HfGeSi2O8 in Pm by r2SCAN => mean distance between the hafnium site and the 6 closest atoms 2.034 Å
TiHf2S5Se in Cm by HSE06+D3 => mean distance between the hafnium site and the 6 closest atoms 2.533 Å
Zr3HfSe2Te6 in P2/m by r2SCAN+rVV10 => mean distance between the hafnium site and the 6 closest atoms 2.883 Å
Sr2CaHf3O9 in Pm by r2SCAN => mean distance between the hafnium site and the 6 closest atoms 2.084 Å
HfPtS4 in P2/m by r2SCAN+rVV10 => mean distance between the hafnium site and the 6 closest atoms 2.533 Å
HfSn3S6Se2 in C2 by PBEsol => mean distance between the hafnium site and the 6 closest atoms 2.597 Å